G0W0@ωB97X-D3(BJ)//ωB97X-D3(BJ) gives gaseous TaCl(NMe2) (name: chloro(dimethylamido)tantalum) (remark: not checked against measurements; a ground state's spin is unsure; spin-contaminated) an electron binding energy of occupied level 1, numbered downward from the highest with degenerate levels taken together of 6.5 eV, an electron binding energy of occupied level 2, numbered downward from the highest with degenerate levels taken together of 7.1 eV, an electron binding energy of occupied level 3, numbered downward from the highest with degenerate levels taken together of 9.6 eV, an electron binding energy of occupied level 4, numbered downward from the highest with degenerate levels taken together of 11.5 eV, an electron binding energy of occupied level 5, numbered downward from the highest with degenerate levels taken together of 11.8 eV and an electron binding energy of occupied level 6, numbered downward from the highest with degenerate levels taken together of 12.2 eV.